Calculated properties

Compound  Case  Method  Remark  Result
the reaction CH2C(C)CHC* → CH2CCHC* + C* on Ru(0001)  -  RPBE//rev-vdW-DF2  -  reaction barrier measured from the adsorbed reactant 1.54 eV
reaction AlH(iPr-amd)* → AlH* + iPr-amd* on Al/Ni-terminated NiAl(110)  iPr-amd: N,N'-diisopropylacetamidinate  optB88-vdW//rev-vdW-DF2  the same calculation in rev-vdW-DF2 missed its lab check; the saddle has no imaginary mode on a rigid slab  reaction barrier measured from the adsorbed reactant 1.78 eV
the reaction CH3CNHCH3* → CH3CNHCH2* + H* on Ir(111)  -  rev-vdW-DF2  this method missed its lab check  reaction barrier measured from the adsorbed reactant 0.95 eV
the reaction Si(CH3)2(OH)* → Si(CH3)2* + OH* on W(110)  -  r2SCAN+rVV10//rev-vdW-DF2  the same calculation in rev-vdW-DF2 missed its lab check  reaction barrier measured from the adsorbed reactant 0.70 eV
MoSi$_{2}$(112) surface reaction MoO$_{2}$Cl$_{2}$* → MoO$_{2}$Cl* + Cl* (tetragonal structure, Si-terminated slab, 16.9 at./nm² of preadsorbed Si)  1.24 nm² surface supercell  rev-vdW-DF2  this method missed its lab check on clean surfaces' barriers; the surface itself rearranges; the layer rearranges into a lower form than its reference; the layer has a lower arrangement that the search missed; counts from the reactant's rearranged layer  reaction barrier measured from the adsorbed reactant 0.32 eV
the reaction AlH(iPr-amd)* → Al(iPr-amd)* + H* on Al/Co-terminated CoAl(110)  iPr-amd: N,N'-diisopropylacetamidinate  rev-vdW-DF2  this method missed its lab check; the program warned about an electronic state  reaction barrier measured from the adsorbed reactant 0.05 eV
the reaction CH3Cl* → CH3* + Cl* on Si-terminated C49-TiSi2(021) (axes a < c < b)  -  optB88-vdW//rev-vdW-DF2  the same calculation in rev-vdW-DF2 missed its lab check  reaction barrier measured from the adsorbed reactant 0.45 eV; saddle-point energy with respect to the gaseous reactant 0.12 eV
surface reaction SiC* → C* + Si* over the Al-terminated (110) plane of Al$_{3}$Ti  -  RPBE//rev-vdW-DF2  -  reaction barrier measured from the adsorbed reactant 1.05 eV